DFT results

Task: estimate the r2SCAN's harmonic phonons result for Zn3BeTe4 (space group P-43m).
Answer: band-gap ZPR (fixed lattice, r2SCAN phonons) -54 meV and band gap renormalization at room temperature (fixed lattice, r2SCAN phonons) -132 meV

Q: What does r2SCAN's harmonic phonons give for chalcopyrite ZnSnP2 (space group I-42d)?
A: The band-gap ZPR (fixed lattice, r2SCAN phonons) is -51 meV and the band gap renormalization at room temperature (fixed lattice, r2SCAN phonons) is -113 meV.

Q: What does r2SCAN's harmonic phonons give for zircon-type ScAsO4?
A: The band-gap ZPR (fixed lattice, r2SCAN phonons) is -596 meV and the band gap renormalization at room temperature (fixed lattice, r2SCAN phonons) is -724 meV.